DFT results

the gas-phase dissociation GaCl(OH) → GaCl + OH
functional: PBE0-D3(BJ)//ωB97X-D3(BJ)
remark: not checked against measurements
bond dissociation energy at 0 K: 2.04 eV

CF3CH(O)CF3 + H channel of gas-phase (CF3)2CHOH dissociation, parent molecule: hexafluoroisopropanol
functional: r²SCAN-D4//ωB97X-D3(BJ)
remark: not checked against measurements
bond dissociation energy at 0 K: 4.42 eV

removal of one fluorine atom from a free CF3OCF=CF2 molecule to leave CF3OCFCF, parent molecule: perfluoro(methyl vinyl ether)
functional: ωB97M-V//ωB97X-D3(BJ)
remark: not checked against measurements
bond dissociation energy at 0 K: 5.53 eV

gas-phase dissociation GaMe2(StBu) → GaMe2 + StBu
functional: ωB97M-V//ωB97X-D3(BJ)
remark: not checked against measurements
bond dissociation energy at 0 K: 3.61 eV